Formula & Case & Functional & Remark & Core-level O 1s binding energy (from the vacuum level of the adsorbate-free surface, calibrated to one measured line) [eV] \\
\hline
clean 4H-SiC (11$\bar{2}$0) & O atom (bonded to H and C) of intact adsorbed acetic acid, adsorbate coverage of 0.93 per nm² & PBEsol ΔSCF on r2SCAN+rVV10 geometries & at best metastable, as a reacted form is lower & 537.92 \\